Calculations on the reaction P-O + HBr → P-Br + H-O of one molecule with one P-O bond in borophosphosilicate glass (Si28B6P4O75, B:P:Si = 3:2:14) (at one 1.58 Å bond picked for a low transition state and for a low product, with the attacked P bonded to 4 O, and the leaving O to 1 P and 1 Si at an angle of 137° to the bond, before the molecule comes) with r2SCAN+rVV10 (remark: the glass is a bond-switching model) yield a Bader charge on P at the site of attack of 3.76 e and a Bader charge q(O) of the leaving atom of -1.59 e.

Calculations on the reaction P-O + H2S → P-SH + H-O of one molecule with one P-O bond in phosphosilicate glass (P/Si molar ratio 0.125, simulated as Si32P4O74) (at one 1.59 Å bond picked for a low transition state and for a low product, with the attacked P bonded to 4 O, and the leaving O to 1 P and 1 Si at an angle of 136° to the bond, at the transition state) with r2SCAN+rVV10 (remark: the glass is a bond-switching model; other bonds change too; the highest of 2 saddles; a higher saddle may lie on the way) yield a Bader charge on P at the site of attack of 3.34 e, a Bader charge q(O) of the leaving atom of -1.53 e, a QTAIM charge of the molecule's S atom of -0.31 e and an atoms-in-molecules (AIM) net charge of the transferred hydrogen of 0.68 e.